First-principles data

Task: estimate the HSEsol result for GaP (on the lattice of GaAs).
Answer: calculated band gap E$_{g}$ 1.72 eV
Experimentally, GaP (F-43m) has a band gap of 2.24 eV (p-type).